Computed values

compound, symmetry, system, method, DOS within ~0.4 eV of EF [states/eV per atom]
Sc8As3Te4S, R-3m, "neutral Te on the As site, cell size N_atoms = 32", r2SCAN+SOC, 0.474
Ca2ScPd4Ge3, P-4m2, "neutral Ge on the Pd site (site 1 of 3), cell size N_atoms = 30", r2SCAN+SOC, 0.508